Y6N5F (C2/m) was studied in PBEsol, where its lowest optical phonon frequency at Γ (imaginary shown as negative) equals 153.7 cm-1.
RhCo (I41/amd) was studied in PET-OMat-S (machine-learned potential), where its lowest optical phonon frequency at Γ (imaginary shown as negative) equals 170.7 cm-1.
V2Ru3Ge2 (R3m) was studied in PBEsol, where its lowest optical phonon frequency at Γ (imaginary shown as negative) equals 129.1 cm-1.
Within PET-OMat-S (machine-learned potential), Ta2Mo3 (R-3m) is found to have a lowest optical phonon frequency at Γ (imaginary shown as negative) of 147.8 cm-1.
ScAgF4 (P21/c) was studied in PBEsol, where its lowest optical phonon frequency at Γ (imaginary shown as negative) equals 21.70 cm-1.
TiNbMo2N4 (P-6m2) was studied in MACE-MPA-0 (machine-learned potential), where its lowest optical phonon frequency at Γ (imaginary shown as negative) equals 84.05 cm-1.
Within PBEsol, CoNi5 (P4/mmm) is found to have a lowest optical phonon frequency at Γ (imaginary shown as negative) of 116.0 cm-1.
Ba2CuZn (Amm2) was studied in PBEsol, where its lowest optical phonon frequency at Γ (imaginary shown as negative) equals 55.28 cm-1.